orthorhombic perovskite CsCaI3: theory against experiment

Density: calculated: r2SCAN+rVV10 4.13 g/cm³; PBEsol 4.331 g/cm³; r2SCAN 3.98 g/cm³ | measured: 4.1 g/cm³ (single crystal)